DFT results

DFT-PBEsol gives NbMoTi2O8 (space group C222) ((001) in-plane biaxial strain of -1.5%) a cell volume per atom of 11.8 A^3/atom.
DFT-r2SCAN gives InAlO3 (space group R3c) ((0001) in-plane biaxial strain of -1.5%) a cell volume per atom of 10.0 A^3/atom.
DFT-r2SCAN gives Au7Ag2In2 (space group C2/m) a DOS near E_F (about ±0.4 eV) of 0.279 states/eV per atom.
TASK predicts that an isolated sheet of ordered W0.5Mo0.5O3 (remark: doubtful) has an electron affinity of 6.57 eV.
DFT-PBEsol gives BeZn3Cd6S2Te8 (space group P1) an average electron effective mass of 0.09 m_e.
PET-OMat-S (machine-learned potential) predicts that MnFe2Pb3 (space group Cmmm) (remark: without LO-TO splitting) has a highest phonon wavenumber at q = 0 (without LO–TO splitting) of 209 cm^-1.
DFT-r2SCAN predicts that VFeCoPd (space group Pmmm) (remark: doubtful; without LO-TO splitting) has a highest phonon wavenumber at q = 0 (without LO–TO splitting) of 256 cm^-1.
r2SCAN+rVV10 predicts that ikunolite (Bi4S3) (space group R-3m) has a DOS near E_F (about ±0.2 eV) of 0.151 states/eV per atom.
DFT-r2SCAN predicts that V2Mn3CoSi2 (space group R3m) has a cell volume per atom of 11.0 A^3/atom.
r2SCAN+rVV10 predicts that NiPtBi3 (space group P21/m) (ε = +1.5% along [001], all other strain components zero) has a calculated bandgap energy of 0.00 eV.
DFT-HSE06 gives YSO (space group Cm) a density of 4.133 g/cm³, an average nearest-neighbor distance ⟨d_NN⟩ of 2.101 Å, a unit-cell edge length a of 8.713 Å, a lattice parameter b of 3.976 Å, a lattice constant c of 6.355 Å and a β (conventional cell) of 91.17 deg.
PET-OMat-S (machine-learned potential) gives Mg3Pt3Cu2 (space group Immm) a cell volume per atom of 15.1 A^3/atom.
DFT-HSE06 predicts that Mg2Pb3Se3S2 (space group Imm2) (ε = +1.5% along [100], all other strain components zero) has an average nearest-neighbor distance ⟨d_NN⟩ of 2.790 Å, a shortest Pb–X distance (X in the first shell) of 2.849 Å and a largest Pb–ligand distance in the first coordination shell of 3.239 Å.
PET-OMat-S (machine-learned potential) predicts that La5Cd2Sn (space group I4/mcm) has a cell volume per atom of 32.4 A^3/atom.
MACE-MPA-0 (machine-learned potential) gives AgCuIn2S4 (space group Ama2) a bulk modulus B of 52 GPa.
DFT-HSE06 predicts that MoRu8 (space group I4/mmm) (remark: doubtful: it includes the strain energy of another functional's geometry) has a formation energy per atom of 0.13 eV/atom.
LDA+U+SOC predicts that Cr2N (space group Pbcn) has a DOS near E_F (about ±0.4 eV) of 1.094 states/eV per atom.
TASK gives C6H6S6 (space group P21/c) (at 1.5 GPa) an average electron effective mass of 1.51 m_e.
GW (G0W0@HSE06) predicts that Ag4C4N4Te3S (space group Pm) ((001) in-plane biaxial strain of +4.5%) has a calculated bandgap energy of 3.31 eV.
DFT-r2SCAN gives SnGe3Te4 (space group Pmmm) (at 2 GPa) a largest Ge–ligand distance in the first coordination shell of 3.019 Å and a ΔV/V_0 of -3.486 %.
BLYP predicts that MnRhAgSn (space group F-43m) has a cell volume per atom of 17.9 A^3/atom.
DFT-r2SCAN predicts that Y3Pd4As4 (space group Immm) has a DOS near E_F (about ±0.4 eV) of 0.351 states/eV per atom.
DFT-PBEsol predicts that LaWO4 (space group Cmmm) has a cell volume per atom of 14.3 A^3/atom.
HSE06@PBE gives GaB3N4 (space group Imm2) (6 GPa) a calculated E_g (direct) of 3.446 eV.